First-principles data

crystal; space group; system; method; remark; ¹⁴N nuclear quadrupole coupling constant [MHz]; net unpaired spin inside the atomic Voronoi polyhedron [electrons]
AlN; -; Sc_{Al}-Vac_{Al} pair, charge -1, spin 1, about Cs symmetry, nucleus: N with 4 Al at 1.89 to 1.90 Å, 2.91 Å from the atom with the most spin, mean of 2 alike; r2SCAN on HSE06 geometries; -; -0.05; 0.033
BN; #216; S_{N}-H_{i} pair, charge +1, spin 1/2, about Cs symmetry, nucleus: N with 4 B at 1.52 to 1.58 Å, 3.92 Å from the atom with the most spin; r2SCAN on HSE06 geometries; this charge is never the stable one; -0.53; 0.014
GaN; -; Sn_{Ga}-H_{i} pair, charge +1, spin 1/2, about Cs symmetry, nucleus: N with 1 H at 1.03 Å and 3 Ga at 1.97 Å, 2.54 Å from the atom with the most spin; r2SCAN on HSE06 geometries; this charge is never the stable one; 1.70; 0.095